{"compound": "nickel disilicide", "space_group": "Fm3̄m", "system": "Na_Ni", "method": "r2SCAN", "remark": "not checked against measurements", "Na impurity formation energy, referenced to bulk Na and bulk Ni [eV]": 6.40}
{"compound": "missing O atom near the interface of amorphous HfO₂ with amorphous In₂O₃", "system": "0.6 Å into the amorphous In2O3 from interface 1, at a site bonded to 1 Hf + 2 In", "method": "r2SCAN", "remark": "one site in one model; a lower state of another sort isn't counted; a lower structure may be missing; the same calculation in HSE06 missed its lab check", "U_eff = E(q+1) + E(q−1) − 2E(q) at q = +1 [eV]": -0.72}
{"compound": "aluminum (111) (clean starting surface, added chlorine coverage 3.6 nm⁻²)", "system": "recoil ejection of Cl from the surface, kick along the outward normal to the Cl atom, which has 1 Cl-Al bond to the surface and is outermost, 0.83 nm² cell at 0 K", "method": "r2SCAN molecular dynamics", "remark": "this method missed its lab check on differences between elements' cohesive energies; from the kinematics of one elastic head-on hit from behind, so not a sputtering threshold", "min. He ion impact energy for threshold recoil [eV]": 11.0, "min. Ne ion impact energy for threshold recoil [eV]": 4.36, "min. Ar ion impact energy for threshold recoil [eV]": 4.04, "min. Kr ion impact energy for threshold recoil [eV]": 4.82, "min. Xe ion impact energy for threshold recoil [eV]": 6.01, "minimum electron kinetic energy needed to reach the recoil threshold [keV]": 61.4}
{"compound": "monoclinic zirconium oxide", "system": "V_O-La_Zr pair, charge +2, spin 1/2, on the O site with 3 Zr at a mean 2.09 Å, about C1 symmetry, nucleus: O with 3 Zr at 2.04 to 2.16 Å, 2.77 Å from the atom with the most spin", "method": "DD-PBE0 on HSE06 geometries", "isotropic hyperfine parameter a for ¹⁷O [MHz]": -6.34, "A_dip(¹⁷O) (A∥ = A_iso + 2A_dip) [MHz]": -7.20, "¹⁷O NQCC [MHz]": -0.92, "atomic spin population (Voronoi partitioning) [electrons]": 0.041}
{"compound": "bare GaN(10-10)", "system": "I atom (bonded to Si, and to Ga of the surface; one of 2 alike) of intact adsorbed SiH2I2, coverage 1.01 per nm²", "method": "r2SCAN+rVV10", "remark": "at best metastable, as a reacted form is lower", "r(I-Si) [Å]": 2.46, "adsorbate–surface I–Ga bond length [Å]": 3.00, "vertical position with respect to the top non-H surface atom prior to adsorption [Å]": 2.6}
{"compound": "rutile GeO2", "space_group": "P42/mnm", "system": "Cr on Ge's site, charge 0, spin 1, about D2h symmetry, nucleus: O with 3 Ge at 1.87 to 1.91 Å, 3.45 Å from the atom with the most spin, mean of 4 alike", "method": "r2SCAN on HSE06 geometries", "¹⁷O NQCC [MHz]": 7.78, "atomic spin population (Voronoi partitioning) [electrons]": 0.003}
{"compound": "cubic Sc2O3", "space_group": "Ia-3", "system": "interstitial H, net spin 1 μB at charge 0 and 0 μB at charge -1", "method": "DD-r2SCAN", "remark": "one charge is never the lowest (negative U); such barriers missed their lab check, and real ones can be far lower", "classical activation energy for electron capture at charge 0, from the CC diagram [eV]": 0.79, "Marcus barrier for electron capture in charge state 0 [eV]": 0.81, "nonradiative hole capture barrier in the Marcus approximation, charge state -1 before capture [eV]": 0.19}
{"compound": "Gd-doped polar orthorhombic Hf₀.₅Zr₀.₅O₂ (Pca2₁) with Gd on 12.5% of cation sites and charge-compensating vacancies on 3.12% of O sites", "system": "clamped to the polar phase's (001) plane at +2% biaxial strain, in its own lowest orientation, one quasi-random Hf14Zr14Gd4O62 cell", "method": "r2SCAN+rVV10", "volume per cation [Å^3]": 35.06, "in-plane film stress, averaged over the two in-plane directions (tensile > 0) [GPa]": 4.9}
{"compound": "hydroxylated rutile SnO2(110), with 4.7 terminal OH and 4.7 bridging OH per nm²", "system": "Zn atom (in HOZn; bonded to O, and to 2 O of the surface) of the adsorbed product of the step O-ZnEt* + H2O → O-Zn(OH)* + C2H6 (earlier: ZnEt2 binds at O-H and loses Et as C2H6), coverage 0.78 per nm²", "method": "r2SCAN ΔSCF on r2SCAN+rVV10 geometries", "remark": "not checked against measurements; the product may have lower forms", "chemical shift of the Zn 2p3/2 binding energy relative to Zn bonded to 2 C in gaseous ZnEt2 [eV]": -0.94, "initial-state part of the Zn 2p3/2 shift (relative to Zn bonded to 2 C in gaseous ZnEt2) [eV]": -0.38, "final-state (screening) part of the Zn 2p3/2 shift (relative to Zn bonded to 2 C in gaseous ZnEt2) [eV]": -0.56}
{"compound": "HO₂⁻-induced Si–O scission in Si(OH)F₂-OSi(OH)₃ (a cluster mimicking SiO₂) in aqueous medium via a pathway that preserves the reagent's O–O bond", "system": "3 further explicit waters, etchant at 1 mol/L, associative path", "method": "B3LYP-D4/C-PCM", "remark": "this method missed its lab check", "increase in Gibbs energy at 25 °C across the pair of points setting the barrier in ωB97M-V [kJ mol⁻¹]": 80.4}
{"compound": "rutile titania", "system": "Ga_Ti-Al_Ti pair, charge -2, atom: Al with 6 O at 1.89 to 1.95 Å, part of the defect", "method": "PBEsol ΔSCF on r2SCAN geometries", "remark": "such values missed their lab check, which had only other elements", "ΔE_B(Al 2p) relative to Al_Ti (q = -1) [eV]": -0.04}
{"compound": "monoclinic hafnium dioxide", "space_group": "P2₁/c", "system": "Si_Hf-C_O pair, charge -1, spin 1/2, on the O site with 4 Hf at a mean 2.20 Å, about C1 symmetry, nucleus: Hf with 6 O at 2.03 to 2.26 Å and 1 C at 2.38 Å, 2.38 Å from the atom with the most spin", "method": "DD-PBE0 on HSE06 geometries", "remark": "this charge is never the stable one; the isotropic part lacks core polarization", "¹⁷⁷Hf Fermi contact hyperfine interaction [MHz]": 84.8, "axial part (A∥ − A_iso)/2 of the ¹⁷⁷Hf hyperfine tensor [MHz]": 10.0}
{"compound": "Ga-vacancy defect near the interface of a pseudomorphically strained Al₀.₂₅Ga₀.₇₅N epilayer on GaN(0001)", "system": "1.6 Å into the GaN from interface 2, the N face, (000-1), of GaN against Al0.25Ga0.75N, at a site bonded to 4 N", "method": "HISS", "remark": "one site in one model; the same calculation in HSE06 missed its lab check", "U_eff = E(q+1) + E(q−1) − 2E(q) at q = -1 [eV]": 0.70, "U_eff = E(q+1) + E(q−1) − 2E(q) at q = -2 [eV]": 0.43}
{"compound": "magnesium aluminum oxide spinel", "system": "Pb_Al", "method": "DD-RSH-CAM", "nearest-neighbour Pb–O distance, charge state -3 [Å]": 2.38, "Pb off-site displacement, q = -3 [Å]": 0.02}
{"compound": "OH-functionalized amorphous SiO₂ (4.1 groups/nm²)", "system": "reaction O-H* + O-B(NMe2)2* → (O)2B(NMe2)* + HNMe2 (later ligand exchange; following O-H* + B(NMe2)3 → O-B(NMe2)2* + HNMe2; the grafted B is bonded to one O of the surface), 1.45 nm² cell", "method": "HSE06-D3(BJ)//r2SCAN+rVV10", "remark": "r2SCAN+rVV10 missed its lab check on barriers; one patch of a glass that a learned potential made", "E_a [eV]": 0.68, "reverse activation energy relative to the adsorbed products [eV]": 0.92}
{"compound": "In-Ga-Zn oxide (amorphous, 5:1:6 metal atomic ratio)", "system": "In atom (bonded to 5 O at 2.05 to 2.35 Å), defect-free, quenched sample 5", "method": "HSE06 on r2SCAN geometries", "remark": "such values missed their lab check, which had only other elements; a learned potential made the glass", "¹¹⁵In C_Q [MHz]": -239}
{"compound": "W", "space_group": "Im-3m", "system": "randomly placed In atoms on W sites, 12.0 per 100 lattice sites", "method": "r2SCAN on PBEsol geometries", "N(E_F) [states/(eV atom)]": 0.41}
{"compound": "alpha-tellurium dioxide", "space_group": "P4₁2₁2", "system": "K_Te", "method": "DD-RSH-CAM", "nearest-neighbour K–O distance, charge state +1 [Å]": 2.49, "K off-site displacement, q = +1 [Å]": 0.54, "nearest-neighbour K–O distance, charge state -1 [Å]": 2.50, "K off-site displacement, q = -1 [Å]": 0.64, "nearest-neighbour K–O distance, charge state -3 [Å]": 2.53, "K off-site displacement, q = -3 [Å]": 0.68}
{"compound": "In-Ga-Zn oxide (amorphous, 5:1:3 metal atomic ratio)", "system": "In atom (bonded to 4 O; to 5 O without the defect; 2.56 Å from the defect) at an O vacancy (charge +2; the missing O was bonded to 2 In and 2 Zn; nearest metals In at 2.1 Å, Zn at 2.2 Å, In at 2.6 Å, Zn at 2.8 Å and In at 3.4 Å)", "method": "r2SCAN", "remark": "not checked against measurements; a learned potential made the glass; without the cell's charged background, about 0.2 eV higher per unit of positive charge; with the core hole its sign may differ", "initial-state contribution to the In 1s binding energy shift from the average over In atoms in the defect-free film [eV]": 0.51, "initial-state indium 1s core-electron binding energy minus that of the same atom without the defect [eV]": 0.55}
{"compound": "In-Ga-Zn oxide (amorphous, 1:2:1 metal atomic ratio)", "system": "O atom (bonded to 1 In, 2 Ga and 1 Zn at 1.88 to 2.30 Å), defect-free, quenched sample 6", "method": "r2SCAN", "remark": "such values missed their lab check; a learned potential made the glass", "¹⁷O quadrupole coupling constant (C_Q) [MHz]": -3.17, "quadrupolar asymmetry": 0.29}
{"compound": "amorphous In-Zn oxide (In:Zn = 1:2)", "system": "O atom (bonded to 1 In and 3 Zn at 1.95 to 2.16 Å), defect-free, quenched sample 6", "method": "r2SCAN", "remark": "such values missed their lab check; a learned potential made the glass", "¹⁷O quadrupole coupling constant (C_Q) [MHz]": 2.19, "quadrupolar asymmetry": 0.53}
{"compound": "reaction TiF2* → TiF* + F* on Al-terminated γ-TiAl(110) precovered with 17.5 Al per nm²", "system": "1.37 nm² cell", "method": "harmonic transition-state theory on optB88-vdW//rev-vdW-DF2", "remark": "the same calculation in rev-vdW-DF2 missed its lab check on clean surfaces' barriers", "log10 k_fwd (s⁻¹) at 200 °C": 7.2, "log10 k_fwd (s⁻¹) at 300 °C": 8.2, "log10 k_fwd (s⁻¹) at 400 °C": 9.0, "log10 of the reverse rate coefficient in s⁻¹ per surface site at 300 °C, for unit coverages of the reacting species": 8.8}
{"compound": "β-gallia", "system": "C_O, threefold (two tetrahedral Ga neighbors) O site, charge -1, 1 unpaired electron, no free-carrier scattering, 1e20 defects/cm³, averaged over directions", "method": "PBEsol (partly with r2SCAN force constants) + T-matrix and Boltzmann transport", "remark": "the same calculation in r2SCAN missed its lab check on dopants that give free carriers; the defect's scattering is probably a little low; leaves out scattering by the defect's spin or reorientation", "lattice thermal conductivity at room temperature with defect scattering from force-constant changes only [W m-1 K-1]": 16.0}
{"compound": "hafnium orthosilicate", "space_group": "I4₁/amd", "system": "Sb_Hf, charge 0, spin 1/2, about D2d symmetry", "method": "DD-PBE0 on HSE06 geometries", "remark": "this charge is never the stable one", "net spin magnetization summed over all Hf sites [electrons]": 0.00, "net spin magnetization summed over all O sites [electrons]": 0.61, "net spin magnetization summed over all Sb sites [electrons]": 0.36, "net spin magnetization summed over all Si sites [electrons]": 0.03}
{"compound": "alpha-aluminium oxide", "space_group": "R3̄c", "system": "Zr_Al-Ga_Al pair, charge 0, spin 1/2, about C1 symmetry, nucleus: Ga with 6 O at 1.89 to 2.08 Å, part of the defect, 2.85 Å from the atom with the most spin", "method": "PBEsol on HSE06 geometries", "remark": "this charge is never the stable one; the isotropic part lacks core polarization", "A_iso(⁶⁹Ga) [MHz]": -7.34, "⁶⁹Ga anisotropic hyperfine parameter b (A∥ = a + 2b) [MHz]": 1.24}
{"compound": "overlayer of Al₂O₃ on (001)-oriented GaAs terminated by gallium atoms", "system": "As atom (bonded to 3 Ga at 2.37 to 2.46 Å and 1 Mg at 2.50 Å; bonded to the added Mg; 2.2 Å into the GaAs from the interface) at a Ga dangling bond (backed by two As and one O) with Mg in place of the Ga (charge 0; at the interface) in a stack", "method": "HSE06 ΔSCF", "remark": "atoms' shifts narrowly missed their lab check; one small model of the interface; includes a wider rearrangement of the stack; atoms move off their sites; the defect has rebonded away from its first site", "As 3d BE shift (reference: mean line position inside defect-free GaAs) [eV]": -0.67}
{"compound": "Si₃₂P₄O₇₄ model of phosphosilicate glass with one phosphorus atom per eight silicon atoms", "system": "reaction P=O + H2 → P(H)-OH of one molecule with one P=O bond, at one 1.46 Å bond picked for a low transition state, with the attacked P bonded to 4 O, and the double bond's O to 1 P", "method": "rev-vdW-DF2 on r2SCAN+rVV10 geometries", "remark": "not checked against measurements; the glass is a bond-switching model", "energy of the unreacted molecule adjacent to the bond vs. the isolated molecule and guest-free glass [eV]": -0.02}
{"compound": "gaseous BeO", "system": "name: beryllium monoxide", "method": "G0W0@ωB97X-D3(BJ)//ωB97X-D3(BJ)", "remark": "not checked against measurements", "binding energy of occupied level 2, counted from the highest, with levels of like energy grouped [eV]": 11.1, "binding energy of occupied level 3, counted from the highest, with levels of like energy grouped [eV]": 26.5}
{"compound": "gaseous SiF2(SMe)", "system": "name: difluoro(methanethiolato)silicon", "method": "G0W0@ωB97X-D3(BJ)//ωB97X-D3(BJ)", "remark": "not checked against measurements", "binding energy of occupied level 13, counted from the highest, with levels of like energy grouped [eV]": 16.4, "binding energy of occupied level 14, counted from the highest, with levels of like energy grouped [eV]": 16.8, "binding energy of occupied level 15, counted from the highest, with levels of like energy grouped [eV]": 16.8, "binding energy of occupied level 16, counted from the highest, with levels of like energy grouped [eV]": 17.6, "binding energy of occupied level 17, counted from the highest, with levels of like energy grouped [eV]": 19.1, "binding energy of occupied level 18, counted from the highest, with levels of like energy grouped [eV]": 21.4}
{"compound": "reaction Ru(dmpd)2* → Ru(CH3C(CH)CHC(CH2)CH3)(dmpd)* + H* on Ru(10-15) precovered with 11.8 H per nm²", "system": "1.69 nm² cell, dmpd: 2,4-dimethylpentadienyl", "method": "r2SCAN+rVV10//rev-vdW-DF2", "remark": "the same calculation in rev-vdW-DF2 missed its lab check on clean surfaces' barriers", "transition-state energy referenced to the vapor-phase reactant [eV]": -2.87}
{"compound": "In-Ga-Zn oxide (amorphous, 2:1:2 metal atomic ratio)", "system": "O atom (of a hydroxyl; neighbours Zn at 2.03 Å (which has 4 O), In at 2.15 Å (6 O), In at 2.29 Å (6 O); H at 1.011 Å; 1.01 Å from the defect) at interstitial H (charge +1; as a hydroxyl; nearest metals In at 2.6 Å, Zn at 2.7 Å, In at 2.7 Å, Ga at 2.7 Å and In at 3.0 Å)", "method": "r2SCAN with half a core hole", "remark": "such values missed their lab check; a learned potential made the glass", "defect-induced shift of the same atom's O K-edge onset [eV]": 2.16, "shift in the center of gravity of the O K-edge absorption relative to the same atom without the defect [eV]": 1.50}
{"compound": "Mo–Br bond cleavage (MoBr* → Mo* + Br*) on the Si termination of hexagonal MoSi₂(101̄1)", "method": "harmonic transition-state theory on rev-vdW-DF2", "remark": "this method missed its lab check on barriers; the surface itself rearranges; no saddle, and the path may rise further", "log10 of the reverse rate coefficient in s⁻¹ per surface site at 300 °C, for unit coverages of the reacting species": 12.4}